Calculated properties

At the DFT (r2SCAN) level, a (101̄3)-oriented U₄Zr₅C₉ surface [P3̄1m, No. 162] shows a surface energy γ of 2.26 J m⁻².
According to r²SCAN+rVV10, a (1 0 1)-oriented ScSbO₄ surface [P2/c, No. 13] has an ionization energy of 7.40 eV.
According to DFT (r2SCAN), MnNi₁₂Ge₂Si₁₀ [Pmmm, No. 47] has a maximum local moment m_max of 3.55 Bohr magnetons, a magnetisation μ0M of 0.00 T, a magnitude of the spin polarisation P at the Fermi energy of 0.00 % and an energetic preference for ferromagnetism over the lowest-lying alternative ordering of -39 meV per magnetic atom.
According to DFT (r2SCAN), sodium trioxovanadate(V) [Pbcn, No. 60] has a net magnetic moment μ of 0.00 μB per atom.
According to rev-vdW-DF2, BiTcO₅ [P1̄, No. 2] has an exfoliation energy (E_exf) of 19.6 meV/Å².
At the r²SCAN+rVV10 level, IrN3F3 [P212121] shows a rigidity modulus of 9 GPa and an E-modulus of 25 GPa.
At the DFT (r2SCAN) level, a carbon interstitial (Cᵢ) in Pd₃₀Zn₄As [Pmmm, No. 47] shows a C binding energy (one added atom) of -0.45 eV, a relaxation volume of one C interstitial of 9.3 Å3 and a change in total magnetic moment of the cell on adding one C atom of 5.29 Bohr magnetons.
According to DFT (r2SCAN), the (010) surface of Zr3Ga [Pmma] has a surface energy γ of 1.71 J m⁻².
According to hybrid DFT (HSE06), Ca₂VO₄ [Pbam, No. 55] (remark: the magnetic order is undecided) has a net magnetic moment μ of 0.14 μB per atom.
At the RPA, on RPBE's structures level, the (131) surface of C49 TiSi2 [Cmcm] (sites: 1) shows a nitrogen adsorption energy in the random phase approximation of -0.93 eV.
At the DFT (r2SCAN) level, the (111) surface of Ni8Zn3Ga3Sn10 [P2] shows a DFT-r2SCAN adsorption energy of atomic hydrogen of -0.41 eV, a ΔE_ads(CO) at the r²SCAN level of -1.73 eV and a ΔE(H*) − ΔE(CO*) computed with r2SCAN of 1.32 eV.
According to DFT (LDA), LiCa₂Os₃ [P6₃/mmc, No. 194] has a V/N of 17.1 Å^3/atom.
According to DFT (r2SCAN), HfTiAl₂ [I4/mmm, No. 139] has a ρ of 6.70 g/cm³, a ΔE vs. competing phases of 59 meV atom⁻¹, an atomisation energy per atom of 4.97 eV per atom and a total density of states (TDOS) at EF of 0.68 per eV per atom.
According to DFT (r2SCAN), Cs₃CoFeWN₄ [P1̄, No. 2] (remark: the magnetic order is undecided) has a maximum local moment m_max of 2.68 Bohr magnetons, a magnetisation μ0M of 0.05 T and an energetic preference for ferromagnetism over the lowest-lying alternative ordering of -33 meV per magnetic atom.
At the DFT (r2SCAN) level, sodium zinc orthosilicate [Pc, No. 7] shows a ρ of 3.39 g/cm³, a ΔE vs. competing phases of -19 meV atom⁻¹ and an atomisation energy per atom of 4.79 eV per atom. In experiments on it, the density is 3.4 g/cm³ (single crystal).
According to r²SCAN+rVV10, a (1 0 0)-oriented ScSbSe₃ surface [C2/c, No. 15] (slab: large) has an adsorption energy of CO calculated with this run's functional of -0.71 eV.